Simulation summary

* WSi2C3 (space group Imm2, no. 44), (100) slab, t_film = 6.1 Å: HSE calculated band gap 0.00 eV
* Sc3Ga4Ge2 (space group P-62m, no. 189), (10-10) slab, t_film = 17.8 Å: HSE calculated band gap 0.00 eV
* Sc5Co (space group C2/m), (100) surface, 10.1 Å film: HSE calculated band gap 0.00 eV
* Th2Tl2Au2SeS5 (space group Amm2, no. 38): HSE calculated band gap 2.20 eV
* ZnSi2O5 (space group Cmcm, no. 63), (001) slab, t_film = 14.6 Å: HSE calculated band gap 4.96 eV
* barite-type SrSO4, (001) slab, t_film = 6.9 Å: HSEsol calculated band gap 6.87 eV
* MgLaRhSi2 (space group I-4m2, no. 119), (100) slab, t_film = 8.2 Å: HSE calculated band gap 0.00 eV
* Au3Ag8 (space group C2/m, no. 12): r²SCAN calculated band gap 0.00 eV
* IrSbAs (space group P2_1/c, no. 14): HISS calculated band gap 1.49 eV [experiment: IrSbAs (phase not stated): band gap = 0.4 eV (ceramic, thermal gap, approximate, from data up to 800 K, resistivity vs temperature)]
* alpha-As2Te3: MGGAC calculated band gap 0.78 eV [experiment: band gap = 1.0 eV (monoclinic, 0 K)]
* RhCo4Pt3 (space group C2/m, no. 12), (010) slab, t_film = 6.6 Å: GAM calculated band gap 0.00 eV
* Sc2Cu2Sn (space group P4/mbm, no. 127), (101) slab, t_film = 7.8 Å: HSE calculated band gap 0.00 eV